Calculated properties

Q: What does harmonic transition-state theory on r2SCAN+rVV10//rev-vdW-DF2 give for the step from cyclo[C(CH$_{2}$CH$_{3}$)(O)CHCHCHCH]* and O* (initial state) to cyclo[C(CH$_{2}$CH$_{3}$)(O)CCHCHCH]* and OH* (final state) on the Ru(10$\bar{1}$5) facet (remark: the same calculation in rev-vdW-DF2 missed its lab check on barriers)?
A: The log10 of the forward rate constant in s⁻¹ (200 °C, per site at unit coverages) is -2.1, the log10 of the forward rate constant in s⁻¹ (300 °C, per site at unit coverages) is 0.6, the log10 of the forward rate constant in s⁻¹ (400 °C, per site at unit coverages) is 2.4 and the log10 of the backward rate constant in s⁻¹ (300 °C, per site at unit coverages) is 2.1.

Q: What does harmonic transition-state theory on r2SCAN+rVV10//rev-vdW-DF2 give for the reaction MoCp2Cl2* + Si(CH3)3* → MoCp2Cl* + SiCl(CH3)3* on Mo(110) (remark: the same calculation in rev-vdW-DF2 missed its lab check on barriers; the barrier may be far too high, as the path may not begin at the reactant's lowest pose)?
A: The log10 of the forward rate constant in s⁻¹ (200 °C, per site at unit coverages) is -18.9, the log10 of the forward rate constant in s⁻¹ (300 °C, per site at unit coverages) is -13.2, the log10 of the forward rate constant in s⁻¹ (400 °C, per site at unit coverages) is -9.3 and the log10 of the backward rate constant in s⁻¹ (300 °C, per site at unit coverages) is -28.6.